| Formula | Space group | Method | Volume per atom [Å^3/atom] |
|---|---|---|---|
| Na4LiAt5 | R-3m | r2SCAN+rVV10 | 34.5 |
| ZrPd₆Al | P4/mmm, No. 123 | r²SCAN | 15.2 |